Computed values

At the GFN1-xTB (tight binding) level, Al4GaNP4 [Imm2, no. 44] (+2% [001] uniaxial strain, lateral dimensions fixed) shows a strain energy of 2.485 meV/atom and a σ (uniaxial, tension positive) of 1.995 GPa.

At the PET-OMat-S (machine-learned potential) level, Ti3NbC2N2 [R3m, no. 160] (-1.5% [11-20] uniaxial strain) shows a strain energy of 2.696 meV/atom and a σ (uniaxial, tension positive) of -5.692 GPa.

According to rev-vdW-DF2, Sb2Se2Te [R3m, no. 160] (strained +0.75% in shear between [11-20] and [1-100]) has a strain energy of 0.156 meV/atom and a shearing stress (τ) of 0.230 GPa.

At the PBEsol+D3 level, CIF3 [Cmc21] (-1.5% biaxial strain in the (010) plane) shows a strain energy of 0.552 meV/atom and a mean in-plane normal stress in the tension-positive convention of -0.360 GPa.

At the MACE-MPA-0 (machine-learned potential) level, TiGa7 [Fm-3m, no. 225] ((001) plane strained biaxially by -0.5%) shows a strain energy of 0.273 meV/atom and a mean in-plane normal stress in the tension-positive convention of -0.517 GPa.

According to PET-OMat-S (machine-learned potential), YLu2Sc3Pd6 [Immm, no. 71] (+1% [001] uniaxial strain, lateral dimensions fixed) has a strain energy of 0.847 meV/atom and a σ (uniaxial, tension positive) of 1.362 GPa.

According to PET-OMat-S+D3(BJ) (machine-learned potential), GdAgOSe [P4/nmm, no. 129] ((001) plane strained biaxially by +1.5%) has a strain energy of 3.940 meV/atom and a mean in-plane normal stress in the tension-positive convention of 2.244 GPa.

At the rev-vdW-DF2 level, C3S2 [Cmce, no. 64] (strained +3% in shear between [100] and [010]) shows a strain energy of 0.164 meV/atom and a shearing stress (τ) of 0.089 GPa.

At the rigid-ion Morse (force field) level, ilmenite-type ZnSnO3 (strained +0.75% in shear between [11-20] and [0001]) shows a strain energy of 0.079 meV/atom and a shearing stress (τ) of 0.303 GPa.

At the PBEsol level, Sn4SSe3 [C2/m, no. 12] (-2.4% [001] uniaxial strain, lateral dimensions fixed) shows a strain energy of 5.147 meV/atom and a σ (uniaxial, tension positive) of -2.508 GPa.

According to r2SCAN, LaYO3 [R-3] (+1.5% biaxial strain in the (11-20) plane, other dimensions held) has a strain energy of 5.923 meV/atom and a mean in-plane normal stress in the tension-positive convention of 3.835 GPa.

At the PET-OMat-S (machine-learned potential) level, Ca2CuGe2 [C2/m, no. 12] (-0.5% [100] uniaxial strain) shows a strain energy of 0.134 meV/atom and a σ (uniaxial, tension positive) of -0.394 GPa.

According to PBEsol, ScAgHfS4 [Imma, no. 74] (-3% [010] uniaxial strain) has a strain energy of 3.978 meV/atom and a σ (uniaxial, tension positive) of -1.982 GPa.

According to PET-MAD-S 1.6 (machine-learned potential), Y2Cu4As5 [I4/mmm, no. 139] (+0.8% [110] uniaxial strain) has a strain energy of 0.392 meV/atom and a σ (uniaxial, tension positive) of 0.860 GPa.

At the GFN1-xTB (tight binding) level, In5PAs4 [Imm2] (+0.75% biaxial strain in the (100) plane) shows a strain energy of 0.760 meV/atom and a mean in-plane normal stress in the tension-positive convention of 0.597 GPa.

According to r2SCAN, Hg5ZnS2Te4 [P3m1, no. 156] (+1% [1-100] uniaxial strain) has a strain energy of 0.314 meV/atom and a σ (uniaxial, tension positive) of 0.371 GPa.

At the MACE-MPA-0 (machine-learned potential) level, SrPd2SnP [I4mm, no. 107] (+2.4% biaxial strain parallel to (001), zero out-of-plane strain) shows a strain energy of 9.533 meV/atom and a mean in-plane normal stress in the tension-positive convention of 2.888 GPa.

At the GAM level, CdHg3S4 [R3m] (+2.4% uniaxial strain along [11-20]) shows a strain energy of 1.946 meV/atom and a σ (uniaxial, tension positive) of 1.029 GPa.

At the rigid-ion Morse (force field) level, orthorhombic SrZrO3 [Pnma, no. 62] (+3% biaxial strain parallel to (100), zero out-of-plane strain) shows a strain energy of 26.00 meV/atom and a mean in-plane normal stress in the tension-positive convention of 9.179 GPa.

According to MACE-MPA-0 (machine-learned potential), GeSi5 [P2/c, no. 13] ((001) plane strained biaxially by +1%) has a strain energy of 1.596 meV/atom and a mean in-plane normal stress in the tension-positive convention of 1.222 GPa.

According to PET-MAD-S 1.6 (machine-learned potential), BaCu2InSe3S [Cm, no. 8] (-4.5% [010] uniaxial strain, lateral dimensions fixed) has a strain energy of 16.39 meV/atom and a σ (uniaxial, tension positive) of -4.960 GPa.

According to PBEsol, Hg3SeTe2 [I-4m2, no. 119] (strained +3.6% in shear between [100] and [001]) has a strain energy of 2.614 meV/atom and a shearing stress (τ) of 0.724 GPa.

According to SevenNet-0 (machine-learned potential), CSi5 [R32, no. 155] ((0001) plane strained biaxially by -0.5%) has a strain energy of 0.453 meV/atom and a mean in-plane normal stress in the tension-positive convention of -0.885 GPa.

According to rVV10, rutile SnO2 [P42/mnm] (-0.8% uniaxial strain along [110]) has a strain energy of 0.875 meV/atom and a σ (uniaxial, tension positive) of -2.550 GPa.